According to PBEsol, OsFe2NiB4 in No. 6 (remark: doubtful: it includes the strain energy of another functional's geometry) has an energy relative to the composition-weighted average of OsFe3B4 and OsNi3B4 in their Pm forms of -15.26 meV/atom.